Computed values

lithium barium tin sulfide Li2BaSnS4 (I-42m) by r2SCAN+rVV10 -> rigidity modulus 22 GPa, elastic modulus 56 GPa
intermetallic CaTi63 (Fmm2) by DFT (r2SCAN) -> rigidity modulus 51 GPa, elastic modulus 132 GPa
zirconium indium nitride Zr7In3N2 (Cmmm) by DFT-PBEsol -> rigidity modulus 50 GPa, elastic modulus 133 GPa
Ag2CuPS4 (I-4) by DFT (r2SCAN) -> rigidity modulus 14 GPa, elastic modulus 38 GPa
Lu2Mn12P7 (P-6) by DFT (r2SCAN) -> rigidity modulus 79 GPa, elastic modulus 183 GPa
Zn4B6O13 (I-43m) by DFT (r2SCAN) -> rigidity modulus 95 GPa, elastic modulus 247 GPa
FeCo6Si3 (P21/m) by DFT (r2SCAN) -> rigidity modulus 105 GPa, elastic modulus 274 GPa
intermetallic GdAl4 (Imma) by DFT (r2SCAN) -> rigidity modulus 60 GPa, elastic modulus 143 GPa
neodymium palladium germanide NdPd2Ge (Pnma) by DFT (r2SCAN) -> rigidity modulus 37 GPa, elastic modulus 102 GPa
barium palladium oxide Ba4PdO6 (R-3c) by DFT (r2SCAN) -> rigidity modulus 40 GPa, elastic modulus 103 GPa
ordered Hf0.25Ti0.75N (Cmmm) by r2SCAN+rVV10 -> rigidity modulus 194 GPa, elastic modulus 475 GPa
TlSbO3 (R-3) by DFT (r2SCAN) -> rigidity modulus 20 GPa, elastic modulus 50 GPa